Computed values

Within r2SCAN, triclinic Ca4Co3C5 (P-1) is found to have an inverse absorption coefficient α⁻¹ at 30.4 nm from time-dependent density functional theory of 18.5 nm, an inverse absorption coefficient α⁻¹ at 58.4 nm from time-dependent density functional theory of 23.4 nm, a TD-DFT reflectivity R at λ = 30.4 nm of 1.72 % and a TD-DFT reflectivity R at λ = 58.4 nm of 1.09 %.

orthorhombic RuSi2 (Cmce) was studied in r2SCAN, where its inverse absorption coefficient α⁻¹ at 30.4 nm from time-dependent density functional theory equals 29.8 nm, its inverse absorption coefficient α⁻¹ at 58.4 nm from time-dependent density functional theory equals 11.7 nm, its TD-DFT reflectivity R at λ = 30.4 nm equals 0.56 % and its TD-DFT reflectivity R at λ = 58.4 nm equals 29.7 %.

Within r2SCAN, orthorhombic Cs3Au4 (Immm) is found to have an inverse absorption coefficient α⁻¹ at 30.4 nm from time-dependent density functional theory of 23.9 nm, an inverse absorption coefficient α⁻¹ at 58.4 nm from time-dependent density functional theory of 8.9 nm, a TD-DFT reflectivity R at λ = 30.4 nm of 0.48 % and a TD-DFT reflectivity R at λ = 58.4 nm of 7.8 %.

orthorhombic lithium cuprate (Li2CuO2) (Immm) was studied in r2SCAN, where its inverse absorption coefficient α⁻¹ at 30.4 nm from time-dependent density functional theory equals 21.0 nm, its inverse absorption coefficient α⁻¹ at 58.4 nm from time-dependent density functional theory equals 10.0 nm, its TD-DFT reflectivity R at λ = 30.4 nm equals 0.55 % and its TD-DFT reflectivity R at λ = 58.4 nm equals 7.5 %.

Within r2SCAN, hexagonal TbZrB4 (P6/mmm) is found to have an inverse absorption coefficient α⁻¹ at 30.4 nm from time-dependent density functional theory of 11.8 nm, an inverse absorption coefficient α⁻¹ at 58.4 nm from time-dependent density functional theory of 13.9 nm, a TD-DFT reflectivity R at λ = 30.4 nm of 3.48 % and a TD-DFT reflectivity R at λ = 58.4 nm of 8.5 %.

monoclinic BaRh2Si9 (C2/c) was studied in r2SCAN, where its inverse absorption coefficient α⁻¹ at 30.4 nm from time-dependent density functional theory equals 46.3 nm, its inverse absorption coefficient α⁻¹ at 58.4 nm from time-dependent density functional theory equals 17.0 nm, its TD-DFT reflectivity R at λ = 30.4 nm equals 0.43 % and its TD-DFT reflectivity R at λ = 58.4 nm equals 10.2 %.

rhombohedral Li12RhZn6 (R-3) was studied in r2SCAN, where its inverse absorption coefficient α⁻¹ at 30.4 nm from time-dependent density functional theory equals 51.1 nm, its inverse absorption coefficient α⁻¹ at 58.4 nm from time-dependent density functional theory equals 38.2 nm, its TD-DFT reflectivity R at λ = 30.4 nm equals 0.07 %, its TD-DFT reflectivity R at λ = 58.4 nm equals 0.80 % and its ratio of the absorption depth at 30.4 nm to that at 58.4 nm equals 1.34.

orthorhombic Ti3B4 (Immm) was studied in r2SCAN, where its inverse absorption coefficient α⁻¹ at 30.4 nm from time-dependent density functional theory equals 11.3 nm, its inverse absorption coefficient α⁻¹ at 58.4 nm from time-dependent density functional theory equals 9.3 nm, its TD-DFT reflectivity R at λ = 30.4 nm equals 1.15 % and its TD-DFT reflectivity R at λ = 58.4 nm equals 30.8 %.